| Compound | System | Theory | Remark | Thermochemical threshold energy at 0 K [eV] |
|---|---|---|---|---|
| e + Ru(NH2)2 → NH2 + Ru(NH2)+ + 2e (dissociative ionization, gas phase) | - | ωB97M-V//ωB97X-D3(BJ) | not checked against measurements; a ground state's spin is unsure | 10.39 |
| gas-phase dissociative electron attachment e⁻ + InH(NMe3) → In(NMe3)⁻ + H | - | CCSD(T)//ωB97X-D3(BJ) | not checked against measurements | 2.56 |
| gas-phase dissociative electron attachment e⁻ + SiBr(NMe2)2 → Si(NMe2)2 + Br⁻ | - | r²SCAN-D4//ωB97X-D3(BJ) | not checked against measurements | -0.80 |
| gas-phase dissociative ionization e⁻ + SiMe(NH2)3 → Si(NH2)3 + CH3⁺ + 2 e⁻ | - | CCSD(T)//ωB97X-D3(BJ) | not checked against measurements | 13.84 |
| gas-phase dissociative ionization e⁻ + Ti(C5Me5)(OMe) → Ti(C5Me5)⁺ + OCH3 + 2 e⁻ | - | ωB97M-V//ωB97X-D3(BJ) | not checked against measurements | 10.05 |
| gas-phase dissociative ionization e⁻ + FeCp → Fe⁺ + Cp + 2 e⁻ | - | B2GP-PLYP-D3(BJ)//ωB97X-D3(BJ) | not checked against measurements; a ground state's spin is unsure | 10.25 |
| the gas-phase dissociative ionization e⁻ + CF2ClI → CFClI⁺ + F + 2 e⁻ | - | ωB97M-V//ωB97X-D3(BJ) | - | 12.69 |
| the gas-phase dissociative ionization e⁻ + SnMe3(NEt2) → SnMe3 + NEt2⁺ (rearranged) + 2 e⁻ | - | B2GP-PLYP-D3(BJ)//ωB97X-D3(BJ) | not checked against measurements | 7.81 |
| gas-phase reaction e + CuCl(OH) → Cu(OH) + Cl⁺ + 2e | - | ωB97M-V//ωB97X-D3(BJ) | not checked against measurements; the double hybrid and the other functionals disagree | 16.09 |
| gas-phase ion-pair formation e⁻ + TiCl2(NMe2)2 → TiCl2(NMe2)⁺ + NMe2⁻ + e⁻ | - | B2GP-PLYP-D3(BJ)//ωB97X-D3(BJ) | not checked against measurements | 10.31 |
| the gas-phase dissociative electron attachment e⁻ + RuFCl2 → RuFCl⁻ + Cl | - | r²SCAN-D4//ωB97X-D3(BJ) | not checked against measurements | 0.64 |
| the gas-phase dissociative ionization e⁻ + CH2NMe2 → NMe2⁺ + CH2 + 2 e⁻ | parent molecule: dimethylaminomethyl radical | B2GP-PLYP-D3(BJ)//ωB97X-D3(BJ) | not checked against measurements; a ground state's spin is unsure; the ion is taken intact, though it has a lower isomer | 12.88 |
| the gas-phase ion-pair formation e⁻ + SiClI → SiI⁺ + Cl⁻ + e⁻ | - | ωB97M-V//ωB97X-D3(BJ) | not checked against measurements | 7.90 |
| gas-phase DEA reaction SiHF2Br + e⁻ → SiF2Br⁻ + H | - | PBE0-D3(BJ)//ωB97X-D3(BJ) | not checked against measurements | 1.21 |
| dissociation of an isolated SiBr4 molecule into SiBr3 and Br⁻ upon capture of a free electron | - | CCSD(T)//ωB97X-D3(BJ) | not checked against measurements | 0.48 |
| gas-phase dissociative electron attachment e⁻ + ZnMe(CH2SiMe3) → ZnMe + CH2SiMe3⁻ | - | ωB97M-V//ωB97X-D3(BJ) | not checked against measurements | 2.34 |
| ReOF3⁺ formation from gas-phase ReOF4 (e⁻ + ReOF4 → ReOF3⁺ + F + 2e⁻) | - | ωB97M-V//ωB97X-D3(BJ) | not checked against measurements | 14.38 |
| the gas-phase ion-pair formation e⁻ + CN → N⁺ + C⁻ + e⁻ | parent molecule: cyano radical | CCSD(T)//ωB97X-D3(BJ) | not checked against measurements | 20.80 |
| dissociative attachment (e + RuS → Ru⁻ + S, gas phase) | - | PBE0-D3(BJ)//ωB97X-D3(BJ) | not checked against measurements; an atom's spin-orbit lowering may be too small | 3.23 |
| gas-phase ion-pair dissociation e⁻ + CF2ClBr → CF2Br⁺ + Cl⁻ + e⁻ | - | ωB97M-V//ωB97X-D3(BJ) | not checked against measurements | 8.16 |
| the gas-phase ion-pair formation e⁻ + SiMe3(tBu) → SiMe3⁻ + tBu⁺ + e⁻ | - | PBE0-D3(BJ)//ωB97X-D3(BJ) | not checked against measurements | 9.30 |
| the gas-phase ion-pair formation e⁻ + In(AsH3) → In⁻ + AsH3⁺ + e⁻ | - | CCSD(T)//ωB97X-D3(BJ) | not checked against measurements; an atom's spin-orbit lowering may be too small | 9.37 |
| the gas-phase dissociative ionization e⁻ + RuCl2(NH2) → RuCl(NH2)⁺ + Cl + 2 e⁻ | - | PBE0-D3(BJ)//ωB97X-D3(BJ) | not checked against measurements | 11.51 |
| gas-phase dissociative ionization e⁻ + Li(Me-amd) → Li⁺ + Me-amd + 2 e⁻ | Me-amd: N,N'-dimethylacetamidinato | PBE0-D3(BJ)//ωB97X-D3(BJ) | not checked against measurements | 9.13 |
| gas-phase dissociative ionization e⁻ + TiF4(NCMe) → TiF3(NCMe)⁺ + F + 2 e⁻ | NCMe: acetonitrile | ωB97M-V//ωB97X-D3(BJ) | not checked against measurements | 12.21 |
| gas-phase CO⁺ formation via e⁻ + CoF(CO)3 → CoF(CO)2 + CO⁺ + 2e⁻ | - | r²SCAN-D4//ωB97X-D3(BJ) | not checked against measurements; a ground state's spin is unsure | 15.00 |
| the gas-phase dissociative ionization e⁻ + InH3(CO) → InH3 + CO⁺ + 2 e⁻ | - | PBE0-D3(BJ)//ωB97X-D3(BJ) | not checked against measurements | 14.23 |
| gas-phase ion-pair formation e⁻ + CoCp(CNMe) → Co(CNMe)⁺ + Cp⁻ + e⁻ | CNMe: methyl isocyanide | r²SCAN-D4//ωB97X-D3(BJ) | not checked against measurements | 8.19 |
| gas-phase ion-pair formation e⁻ + TaCl4(SMe) → TaCl4⁺ + SMe⁻ + e⁻ | - | PBE0-D3(BJ)//ωB97X-D3(BJ) | not checked against measurements | 8.18 |
| the gas-phase dissociative electron attachment e⁻ + GaCl2(NH2) → GaCl2⁻ + NH2 | - | r²SCAN-D4//ωB97X-D3(BJ) | not checked against measurements | 0.52 |
| gas-phase reaction e + PO2H → PO2 + H⁺ + 2e | - | ωB97M-V//ωB97X-D3(BJ) | not checked against measurements | 16.87 |
| gas-phase dissociative ionization e⁻ + IrCp(CO)(PMe3) → Ir(CO)(PMe3) + Cp⁺ + 2 e⁻ | - | ωB97M-V//ωB97X-D3(BJ) | not checked against measurements | 12.27 |